Computed values

compound & method & remark & result \\
\hline
As in place of one W atom in the top plane of the W(100) surface & rev-vdW-DF2 & metastable, as the impurity lies lower away from the site & h_As above the clean-surface top atomic plane 0.03 Å; As off-centering distance 0.22 Å; closest arsenic–tungsten contact distance 2.70 Å; As Bader charge -0.58 e; maximum host-atom displacement 0.30 Å \\
As in place of one Si atom 0.5 Å below the Si-terminated tetragonal MoSi2(112) surface & rev-vdW-DF2 & - & h_As above the clean-surface top atomic plane -0.31 Å; As off-centering distance 0.16 Å; closest arsenic–silicon contact distance 2.60 Å; closest arsenic–molybdenum contact distance 2.67 Å; As Bader charge -0.45 e; maximum host-atom displacement 0.50 Å \\